Simulation summary

HSE06 run on cubic diamond (C), [110], [001] shear strain component = +1.5% finished: theoretical VBM–CBM gap = 5.32 eV [measured: unstrained C (diamond, Fd-3m): band gap = 5.4 eV (300 K)]
SevenNet-l3i5 (machine-learned potential) run on AgCoIrNi (Pmm2, No. 25) finished: volume = 13.7 Å^3/atom
HSE06 run on Au2KPSe4 (I222, No. 23), P = 1.5 GPa finished: theoretical VBM–CBM gap = 1.56 eV
HSE06 run on As2LaO8Sb (I-4, No. 82) (remark: doubtful: the cell and its end members may not have kept one structure) finished: alloy formation enthalpy from the I41/a parent compounds LaAsO4 and SbAsO4 = 9.327 meV per atom
PBEsol run on Ba2IrO6Pt (Fm-3m, No. 225) (remark: not the ground state) finished: electronic density of states near the Fermi level (within about 0.2 eV) = 0.735 states/eV per atom, spin polarization near the Fermi level = -46.53 %, polycrystalline shear modulus in the Voigt-Reuss-Hill approximation = 39.32 GPa, aggregate Young's modulus Y (VRH) = 108.5 GPa, C11 = 177.6 GPa, C12 = 137.3 GPa
r²SCAN run on CoV2 (I4/mcm, No. 140) (remark: without LO-TO splitting) finished: highest Γ-point phonon frequency = 380 cm-1
WC run on BaGePtSr (R3m, No. 160) finished: electronic density of states near the Fermi level (within about 0.2 eV) = 0.660 states/eV per atom, ⟨vF⟩ = 2.779 10⁵ m/s
PBEsol run on ordered Cs0.5Li0.5CuBr2 (I222, No. 23), under uniaxial strain of -1% in the [100] direction finished: frequency of the lowest Γ-point optical mode (negative values denote imaginary frequencies) = 13.64 cm-1, mean clamped-ion dielectric constant = 3.355, mean long-wavelength refractive index = 1.832
PBEsol+D3 run on Mg3Cd3SeTe5 (P3m1) finished: hole conductivity effective mass (directional harmonic mean) = 0.316 m0
r2SCAN+SOC run on MoZrTa2Si2 (Fmm2) finished: electronic density of states near the Fermi level (within about 0.2 eV) = 0.567 states/eV per atom
PBEsol run on CuN2P (I-42d, No. 122), under uniaxial strain of -3.6% in the [001] direction finished: volume = 9.4 Å^3/atom
PET-OMat-S (machine-learned potential) run on AlBiS2 (P2/c, No. 13) finished: volume = 22.4 Å^3/atom
rev-vdW-DF2 run on PbCd4SeTe4 (I4/mmm), on the lattice of PbSn4SeTe4 finished: electronic density of states near the Fermi level (within about 0.2 eV) = 0.459 states/eV per atom
r²SCAN run on CdCsNaO2 (C2/m, No. 12) finished: theoretical Eg^dir = 1.707 eV
optB88-vdW run on GaNSr2Ti (P4/mmm, No. 123) finished: net magnetic moment μ = 0.21 μ_B/atom
PBEsol run on tetragonal S2Si, under uniaxial strain of -3% in the [001] direction finished: theoretical Eg^dir = 2.996 eV
r²SCAN run on AuNiSn4 (P4/mmm, No. 123) finished: volume = 22.7 Å^3/atom
LDA run on TaV2CN2 (Cm), on the lattice of TaNb2CN2 finished: electronic density of states near the Fermi level (within about 0.2 eV) = 0.754 states/eV per atom
SCAN0 run on AlBN2 (R3m, No. 160), P = 6 GPa finished: theoretical VBM–CBM gap = 5.57 eV
HISS run on AgSe2Zr (P-3m1, No. 164) finished: bulk modulus B = 76 GPa
HISS run on BNi (I41/amd, No. 141) (remark: doubtful: it includes the strain energy of another functional's geometry) finished: relative energy E_rel (reference: Cmcm structure) = 37.50 meV per atom
LDA run on LuNi4In (F-43m) finished: formation energy from the elements = -0.46 eV per atom
r²SCAN run on AuNPdSr2 (P4/mmm, No. 123), at the lattice parameters of Sr2PdCuN finished: c-axis resistivity–mean free path product = 20.20 10⁻¹⁶ Ω m²
HSE06 run on BaBi2O2S3Sr (Cm, No. 8) finished: theoretical VBM–CBM gap = 2.25 eV
r2SCAN+rVV10 run on Se6TiZr2 (C2/m, No. 12) finished: bulk modulus B = 35 GPa
PBEsol run on AsGa2InSb2 (Imm2, No. 44) finished: volume = 28.4 Å^3/atom
MS2 run on GeLi2PbS2SeTe (Cm, No. 8) finished: hole conductivity effective mass (directional harmonic mean) = 0.371 m0
r²SCAN run on Ru5NiAl6 (P4/mmm) finished: electronic density of states near the Fermi level (within about 0.4 eV) = 0.631 states/eV per atom
HSE06 run on BIn2LaNi2 (P4/mmm, No. 123) finished: formation energy from the elements = -0.31 eV per atom
MACE-MPA-0 (machine-learned potential) run on AuPtTiZn (I-4m2, No. 119) (remark: doubtful: it relaxed to a cell whose proportions differ from the given one's by over 8%) finished: frequency of the lowest Γ-point optical mode (negative values denote imaginary frequencies) = 58.15 cm-1
HSE06 run on Ca2FeO3 (Immm) (remark: doubtful) finished: polycrystalline shear modulus in the Voigt-Reuss-Hill approximation = 61.63 GPa, aggregate Young's modulus Y (VRH) = 157.2 GPa, maximum local spin moment = 3.482 μ_B, Voigt-Reuss-Hill Poisson ratio ν_VRH = 0.276, longitudinal sound velocity vl (polycrystalline) = 7.136 km s⁻¹, shear sound speed (polycrystalline) = 3.972 km s⁻¹
HSEsol run on Pd7Sn (Fm-3m, No. 225) finished: frequency of the lowest Γ-point optical mode (negative values denote imaginary frequencies) = 73.61 cm-1